First-principles data

1. NaCl(100) (Fm3̄m)/BaTiO₃(100) (Amm2) stack, fit 3: r²SCAN+rVV10 with HSE06 band edges valence-band offset (film minus the substrate) -0.315 eV, conduction-band offset (film minus the substrate) 2.86 eV
2. CaSnO₃(001) (Pnma)/SnO₂(100) (P4₂/mnm) stack: r²SCAN+rVV10 with HSE06 band edges valence-band offset (film minus the substrate) -0.388 eV, conduction-band offset (film minus the substrate) 0.967 eV
3. CaIn₂P₂(0001) (P6₃/mmc)/BN(110) (F4̄3m) stack: r²SCAN+rVV10 with HSE06 band edges valence-band offset (film minus the substrate) 3.22 eV, conduction-band offset (film minus the substrate) -1.43 eV
4. ZnSiN₂(010) (Pna2₁)/GdTaO₄(001) (P2/c) stack: r²SCAN+rVV10 with HSE06 band edges (remark: 4f levels left out) valence-band offset (film minus the substrate) 1.06 eV, conduction-band offset (film minus the substrate) 0.338 eV
5. F-43m LiAlGe(110) on C2/m AlWO4(20-1): r²SCAN+rVV10 with HSE06 band edges valence-band offset (film minus the substrate) 1.93 eV, conduction-band offset (film minus the substrate) -0.0794 eV
6. SmSF(001) (P4/nmm)/MoS₂(0001) (P6₃/mmc) stack: r²SCAN+rVV10 with HSE06 band edges (remark: 4f levels left out) valence-band offset (film minus the substrate) -1.52 eV, conduction-band offset (film minus the substrate) -0.929 eV
7. P₂O₅(100) (Pnma)/CaO(100) (Fm3̄m) stack: r²SCAN+rVV10 with HSE06 band edges valence-band offset (film minus the substrate) -5.77 eV, conduction-band offset (film minus the substrate) -3.47 eV
8. BaS(100) (Fm3̄m)/La₂Si₂O₇(100) (P2₁/c) stack: r²SCAN+rVV10 with HSE06 band edges valence-band offset (film minus the substrate) 1.97 eV, conduction-band offset (film minus the substrate) -1.91 eV
9. MoO₃(100) (Pnma)/MoTe₂(0001) (P6₃/mmc) stack: r²SCAN+rVV10 with HSE06 band edges valence-band offset (film minus the substrate) -3.23 eV, conduction-band offset (film minus the substrate) -1.23 eV
10. P4/nmm BaHI(001) on R-3m AgInO2(01-12): r²SCAN+rVV10 with HSE06 band edges valence-band offset (film minus the substrate) -0.175 eV, conduction-band offset (film minus the substrate) 1.70 eV
11. CaIn₂P₂(0001) (P6₃/mmc)/Pb₃O₄(110) (Pbam) stack: r²SCAN+rVV10 with HSE06 band edges valence-band offset (film minus the substrate) 1.50 eV, conduction-band offset (film minus the substrate) 0.900 eV
12. RbTmO₂(0001) (R3̄m)/WSe₂(0001) (P6₃/mmc) stack: r²SCAN+rVV10 with HSE06 band edges (remark: 4f levels left out) valence-band offset (film minus the substrate) 0.435 eV, conduction-band offset (film minus the substrate) 4.14 eV
13. Ca₂ZnN₂(001) (I4/mmm)/Y₂Ti₂O₇(100) (Fd3̄m) stack: r²SCAN+rVV10 with HSE06 band edges valence-band offset (film minus the substrate) 2.17 eV, conduction-band offset (film minus the substrate) -0.732 eV
14. R-3m MgB9N(0001) on Fm-3m K2SiF6(111): r²SCAN+rVV10 with HSE06 band edges valence-band offset (film minus the substrate) 5.96 eV, conduction-band offset (film minus the substrate) -1.89 eV
15. ZnSe(110) (F4̄3m)/Si₃Ge(112) (P4̄m2) [diamond structure (110)] stack: r²SCAN+rVV10 with HSE06 band edges valence-band offset (film minus the substrate) -1.24 eV, conduction-band offset (film minus the substrate) 0.275 eV
16. F-43m BeTe(100) on P212121 BaGeO3(001): r²SCAN+rVV10 with HSE06 band edges valence-band offset (film minus the substrate) 3.92 eV, conduction-band offset (film minus the substrate) 0.797 eV